formula	symmetry	system	functional	remark	result
Zn at the Σ7 (111) twist grain boundary in fcc Cu	-	substituting on the most compressed Cu site, one solute atom per 1.16 nm²	r2SCAN meta-GGA	this method missed its lab check	segregation energy from a substitutional site in bulk Cu (negative if bound) 0.00 eV
amorphous ZrO2 on amorphous SiO2	-	O atom (bonded to 3 Zr at 1.97 to 2.60 Å; 1.5 Å from the defect's centre; 2.1 Å into the amorphous ZrO2 from the interface) at an O vacancy (charge 0; 2.8 Å into the amorphous ZrO2 from the interface) in a stack	HSE06 ΔSCF	atoms' shifts narrowly missed their lab check; one small model of the interface; includes a wider rearrangement of the stack; atoms move off their sites	core-level O 1s binding-energy shift (relative to the same atom without the defect) -0.59 eV
bare m-ZrO₂(1̄11) surface	-	surface Zr atom (bonded to 6 O, and to N of the adsorbate; 1.1 Å below the adsorbate-free surface's top heavy atom; one of 4 alike) beside the adsorbed product of the step Hf(NMe2)3* → Hf(NMe2)2* + NMe2* (earlier: Hf(NMe2)4 dissociates at its bond to NMe2), coverage 0.75 per nm²	PBEsol ΔSCF on r2SCAN+rVV10 geometries	its lab check passed, but had no case like this; the product may have lower forms; less sure for a transition metal in a compound	core-level Zr 3d5/2 binding-energy shift (relative to the substrate's own line) -0.15 eV
Pt2Si	I4/mmm	in shear on (011) along [11-1], other stresses relaxed	r2SCAN meta-GGA	this method missed its lab check; the crystal gives way abruptly	ideal shear strength (first peak of the true stress) 3.54 GPa
clean Ag(111)	-	reaction H2 → H* + H* (dissociative adsorption), 1.15 nm² cell	r2SCAN+rVV10	-	H-H distance at the transition state (a bond that the reaction breaks) 1.22 Å; lower bound on the transition state's imaginary frequency 1290 cm-1
gaseous Mo(CH2CHCH2)3(NH2NH)	-	-	ωB97X-D3(BJ)	-	dipole moment 2.26 D
a-GaZnO (Ga:Zn = 2:1)	-	O atom (bonded to 2 Ga and 1 Zn; 2.96 Å from the defect) at an O vacancy holding two H (charge +2; as one H on metal and a hydroxyl; the missing O was bonded to 2 Ga and 2 Zn; nearest metals Ga at 1.9 Å, Zn at 1.9 Å, Ga at 2.4 Å, Zn at 2.5 Å and Zn at 3.3 Å)	HSE06 on r2SCAN geometries	such values missed their lab check; a learned potential made the glass	quadrupole coupling C_Q of ¹⁷O -5.44 MHz
AlAs	F4̄3m	primary knock-on arsenic atom, bonded to 4 Al, 144-atom cell at 0 K, kicked along [0.75 0.4 1], 54° from pointing at a bonded neighbour, on a line that passes 1.4 Å from the As atom 3.8 Å ahead	r2SCAN molecular dynamics	-	greatest kinetic energy of any other atom (after a recoil of 17.2 eV) 2.0 eV
beta-Si3N4	P63/m	Ge on Si's site next to Ge on Si's site, net spin 0 μB at charge 0 and 1 μB at charge -1	HISS	one charge is never the lowest (negative U); the pair isn't bound at some charges; this method missed its lab check	transition level above valence band (0/-1) 6.26 eV; transition level below conduction band (0/-1) 0.37 eV
bare (101̄0) face of AlN	-	C atom (in C2H6N; bonded to 3 H and N; C-N 1.42 Å) of reacted W(NtBu)2(NMe2)2 (split into C10H24N3W (on Al and N) and C2H6N (on Al)), coverage 0.59 per nm²	HSE06 ΔSCF on r2SCAN+rVV10 geometries	not checked against measurements; other products may be lower	core-level C 1s binding-energy shift (relative to C bonded to 3 H and N in gaseous W(NtBu)2(NMe2)2) -0.34 eV
substitutional N on an O site near the amorphous Al₂O₃/amorphous InGaZn₄O₇ interface	-	1.0 Å into the amorphous InGaZn4O7 from interface 1, at a site bonded to 1 Al + 2 Ga + 1 Zn	HISS	one site in one model; shallow levels aren't counted; a nearby site is lower; a lower state of another sort isn't counted; includes a wider rearrangement of the stack; a more oxidized form may be more stable	stable charge with the Fermi level at the VBM of amorphous InGaZn4O7 5 e; stable charge with the Fermi level at the CBM of amorphous InGaZn4O7 -1 e
Zr–O bond cleavage in ZrF₃-OZr(OH)₃ (a cluster model of ZrO₂) by HF₂⁻ in aqueous solution	-	3 further explicit waters, etchant at 1 mol/L, a path on which the metal first binds the new group	r2SCAN-D4/SMD//B3LYP-D4	this method missed its lab check; includes the metal's uptake of water; the metal may hold too few waters; forms with a further bridge, which can be much lower, were left out	Gibbs energy of the second transition state relative to the separated reactants (Zr-F forms and Zr-O breaks, 25 °C) -103.2 kJ/mol
rutile SnO2	P42/mnm	Be on Sn's site, charge -2, Be relaxed off the site, no free-carrier scattering, 1e20 defects/cm³	HSE06 (partly with r2SCAN force constants) + T-matrix and Boltzmann transport	the same calculation in r2SCAN missed its lab check on dopants that give free carriers; the defect's scattering is probably a little low	lattice thermal conductivity at 300 K (perpendicular to c) 24.8 W/(m K); lattice thermal conductivity at 300 K (along c) 35.8 W/(m K)
reactant complex of the gas-phase abstraction Cu(P(CH3)3)(acac) + OH → Cu(P(CH2)(CH3)2)(acac) + H2O	-	doublet; acac: acetylacetonate	PBE0-D3(BJ)//ωB97X-D3(BJ)	not checked against measurements	enthalpy at 298 K relative to the separated reactants -193.6 kJ/mol
surface reaction Mo(PF₃)₆_ads → Mo(PF₃)₅_ads + PF₃_ads on Mo(110) with an I precoverage of 3.4 × 10¹⁴ atoms/cm²	-	1.75 nm² cell	harmonic transition-state theory on optB88-vdW//rev-vdW-DF2	the same calculation in rev-vdW-DF2 missed its lab check on clean surfaces' barriers; an adsorbed state may be short-lived; the barrier may be too high, as the path starts above the reactants' lowest state; only an estimate, as no saddle converged	log10 of the backward rate constant in s⁻¹ (300 °C, per site at unit coverages) -14.8
wurtzite Zn₀.₆₇Mg₀.₃₃O doped with Hf (4.17% of cation sites), charge-compensated by cation vacancies (4.17% of cation sites)	-	stress-free, one quasi-random Zn28Mg16Hf2O48 cell, lowest unconstrained path found for polarization reversal in 48 formula units	HSE06 on r2SCAN+rVV10 geometries	-	calculated band gap (at the transition state) 3.54 eV
low quartz (O₂Si)	-	P dopant on a Si site adjacent to a B dopant on a Si site (P_Si–B_Si), net spin 0 μB at charge 0 and 1 μB at charge -1, in a metastable form at charge 0	DD-r2SCAN + one-dimensional multiphonon theory with HSE06 coupling	one charge is never the lowest (negative U); the carrier changes its orbital on the way; from an extrapolated curve; such values missed their lab check badly, and real capture can be far faster	direct multiphonon capture cross-section at 300 K (electron capture at charge 0) 3.4e-23 cm²
surface-fluorinated monoclinic HfO₂(001) bearing 7.6 bridging fluorine atoms per square nanometer	-	N atom (bonded to H and 2 C, and to Hf of the surface; donating an H bond to O) of intact adsorbed HNMe2, coverage 0.95 per nm²	HSE06 ΔSCF on r2SCAN+rVV10 geometries	its lab check passed, but had no case like this; one of several forms of this termination; the surface is metastable, as it has a lower form	core-level N 1s binding energy (from the vacuum level of the adsorbate-free surface, calibrated to one measured line) 405.69 eV
HfZrO4	Cmmm	Rh on Zr's site	HSE06 hybrid DFT	-	emission width at 300 K (electron capture at charge 0) 0.65 eV
splitting of surface-bound SiH₃CH₃ into adsorbed SiH₂CH₃ and one hydrogen adatom on the silicon-terminated (110) face of Mo₃Si precovered with 17.7 fluorine atoms per square nanometer	-	1.35 nm² cell	r2SCAN+rVV10//rev-vdW-DF2	the same calculation in rev-vdW-DF2 missed its lab check on clean surfaces' barriers; the surface itself rearranges; the layer rearranges into a higher form than its reference, and a lower one may exist; it binds differently on the clean surface	energy of the transition state less that on the clean surface, both relative to the gas 4.02 eV
monoclinic (P21/c) Hf0.5Zr0.5O2 with Al on 6.25% of the cation sites and H on 3.12% of the anion sites	-	stress-free, one quasi-random Hf15Zr15Al2O62H2 cell	DFT (PBEsol)	not checked against measurements	mean optical permittivity 5.06
gaseous NbHEt4	-	name: tetraethylhydridoniobium	binary-encounter-Bethe (BEB) theory on Hartree-Fock orbitals with an ωB97M-V threshold	not checked against measurements	electron-impact ionization rate coefficient (Maxwellian electrons, kT = 2 eV) 8.3e-16 m³/s; electron-impact ionization rate coefficient (Maxwellian electrons, kT = 3 eV) 6.2e-15 m³/s; electron-impact ionization rate coefficient (Maxwellian electrons, kT = 5 eV) 3.9e-14 m³/s; electron-impact ionization rate coefficient (Maxwellian electrons, kT = 10 eV) 2e-13 m³/s
ligand redistribution HfF₄(g) + SiCl₄(g) → HfClF₃(g) + SiCl₃F(g)	-	-	ωB97M-V//ωB97X-D3(BJ)	-	Eckart tunneling factor at the highest transition state (100 °C) 1; Eckart tunneling factor at the highest transition state (200 °C) 1; Eckart tunneling factor at the highest transition state (300 °C) 1; Eckart tunneling factor at the highest transition state (400 °C) 1
amorphous In-Ga-Zn oxide (In:Ga:Zn = 1:2:1)	-	O atom (bonded to 2 In and 1 Ga; 2.83 Å from the defect) at an O vacancy holding one H (charge +1; as H on metal; the missing O was bonded to 1 In and 2 Ga; nearest metals Ga at 1.8 Å, Ga at 2.2 Å, In at 3.3 Å, In at 3.4 Å and Ga at 3.5 Å)	r2SCAN meta-GGA	such values missed their lab check; a learned potential made the glass	quadrupole coupling C_Q of ¹⁷O 5.91 MHz; field-gradient asymmetry η 0.81